* Hf3Zn3N in Fd-3m, Ge_{Zn} defect (6-fold site), on 1 of 12 sublattice sites: DFT-PBEsol density of states within about 0.4 eV of the Fermi level 0.550 states/eV per atom
* Pt2Ni12Si7 in P-6: DFT-PBEsol density of states within about 0.4 eV of the Fermi level 0.450 states/eV per atom